GGA-PBEsol predicts that InAg2Au3 (001) (P2/m) (19.2-Å-thick slab) has a surface energy per unit area of 0.90 J m-2.
r²SCAN gives GaSrN (100) (P4/nmm) (3.8-Å-thick slab) a surface energy per unit area of 0.76 J m-2.
HSE predicts that GaTi2C MAX phase (10-10) (5.3-Å-thick slab) (remark: doubtful: it includes the strain energy of another functional's geometry) has a surface energy per unit area of 2.68 J m-2.
HISS+SOC gives RhTa (101) (P4/mmm) (18.2-Å-thick slab) (remark: doubtful: it includes the strain energy of another functional's geometry) a surface energy per unit area of 2.49 J m-2.
GGA-PBEsol gives the (010) surface of Sc3FeC4 (Immm) (10.8 Å film) a surface energy per unit area of 2.62 J m-2.
HSE gives Cu2LaMg (10-10) (P6_3/mmc) (11.9-Å-thick slab) (remark: doubtful: it includes the strain energy of another functional's geometry) a surface energy per unit area of 1.23 J m-2.
N12 predicts that orthorhombic NiMnGe (010) (Pnma) (7.3-Å-thick slab) (remark: doubtful: it includes the strain energy of another functional's geometry) has a surface energy per unit area of 2.38 J m-2.
HSE predicts that Al8Si (101) (I4/mmm) (7.2-Å-thick slab) (remark: doubtful: it includes the strain energy of another functional's geometry) has a surface energy per unit area of 1.01 J m-2.
LDA predicts that VZr2N2 (110) (C2/m) (8.2-Å-thick slab) (remark: doubtful: it includes the strain energy of another functional's geometry) has a surface energy per unit area of 3.11 J m-2.
HSE gives CsF2 (001) (I4/mmm) (7.1-Å-thick slab) (remark: doubtful: it includes the strain energy of another functional's geometry) a surface energy per unit area of 0.22 J m-2.
r²SCAN gives a (100) slab of Li2PtF6 (lithium hexafluoroplatinate(IV)) (P4_2/mnm) (7.0-Å-thick slab) a surface energy per unit area of 1.34 J m-2.
HSE gives Tl3Fr2I5 (010) (C2/m) (10.1-Å-thick slab) a surface energy per unit area of 0.10 J m-2.
r²SCAN predicts that the (11-20) surface of FrYO2 (P63/mmc) (8.9 Å film) has a surface energy per unit area of 0.63 J m-2.
GGA-PBEsol predicts that the (11-20) surface of NbTi2SiC4 (P3m1) (6.5 Å film) has a surface energy per unit area of 2.05 J m-2.
vdW-DF-cx gives Heusler GaMnCo2 (110) (8.0-Å-thick slab) (remark: doubtful: it includes the strain energy of another functional's geometry) a surface energy per unit area of 2.74 J m-2.
r2SCAN+SOC gives Cu5Pd6Ta (010) (Cmmm) (5.9-Å-thick slab) (remark: doubtful: it includes the strain energy of another functional's geometry) a surface energy per unit area of 1.62 J m-2.
r2SCAN+SOC gives AlGa3La (100) (I4mm) (4.5-Å-thick slab) (remark: doubtful: it includes the strain energy of another functional's geometry) a surface energy per unit area of 0.84 J m-2.
SevenNet-0 (machine-learned potential) gives TlKS (100) (P2_1/m) (11.1-Å-thick slab) a surface energy per unit area of 0.09 J m-2.
r²SCAN predicts that the (110) surface of Mg3La4Y (P4/mmm) (10.9 Å film) has a surface energy per unit area of 0.82 J m-2.
HISS+SOC predicts that the (11-20) surface of ScAgTe2 (R3m) (6.3 Å film) (remark: doubtful: it includes the strain energy of another functional's geometry) has a surface energy per unit area of 0.44 J m-2.
HSE gives trirutile nickel(II) antimonate (100) (7.0-Å-thick slab) a surface energy per unit area of 1.33 J m-2.
PET-OMat-S (machine-learned potential) gives TiCrSiN (11-20) (R3m) (8.7-Å-thick slab) a surface energy per unit area of 1.64 J m-2.
r²SCAN predicts that HgSnS2 (11-20) (R-3m) (7.3-Å-thick slab) has a surface energy per unit area of 0.31 J m-2.
SevenNet-l3i5 (machine-learned potential) predicts that the (10-10) surface of Hf6PdGa2 (P-62m) (6.7 Å film) has a surface energy per unit area of 1.32 J m-2.